Simulation summary

Within r2SCAN, Sr2NiIr3Ga4 (P-4m2, No. 115) is found to have a colour CIELAB (L*) of 81, a colour CIELAB (a*) of 2, a colour CIELAB (b*) of 3 and a colour CIELAB (C*) of 3. Zr2FeCoIr2Al2 (P-4m2) was studied in r2SCAN, where its volume equals 14.9 Å³/atom. IrWSe4 (Cm, No. 8) was studied in r2SCAN+rVV10, where its hole density of states mass equals 2.8 m_e, its effective density of valence states at 300 K equals 1.2e+20 per cm³ and its distance to the next valence band of its spin equals 0.78 eV. ZrAu6Al (C2/m, No. 12) was studied in r2SCAN, where its mean Bader charge (Zr) equals 1.87 e, its mean Bader charge (Au) equals -0.59 e and its mean Bader charge (Al) equals 1.70 e.